transition-state theory on rev-vdW-DF2//r2SCAN+rVV10 (no better than guessing on published processes) predicts that the initial uptake of RuO4 with no inhibitor on bare Ru(0001) versus β-Si3N4(0001) with 6.0 OH and 6.0 NH per nm² (precursor at 10 Pa) (remark: this method missed its lab check on sticking probabilities; first steps on ideal surfaces, not a film's selectivity; the limits are for a further step that takes 1 s or no time; the slab has a lower form; this approach missed its lab check on selectivity; uptake on Ru(0001) may be too high) has a lower limit of log10(uptake rate on Ru(0001) / uptake rate on hydroxylated Si3N4) at 150 °C of 13.4, a lower limit of log10(uptake rate on Ru(0001) / uptake rate on hydroxylated Si3N4) at 250 °C of 11.5, a lower limit of log10(uptake rate on Ru(0001) / uptake rate on hydroxylated Si3N4) at 350 °C of 10.1, an upper-bound estimate of the decadic logarithm of the uptake-rate ratio of Ru(0001) to hydroxylated Si3N4 at 150 °C of 25.0, an upper-bound estimate of the decadic logarithm of the uptake-rate ratio of Ru(0001) to hydroxylated Si3N4 at 250 °C of 23.4 and an upper-bound estimate of the decadic logarithm of the uptake-rate ratio of Ru(0001) to hydroxylated Si3N4 at 350 °C of 22.2.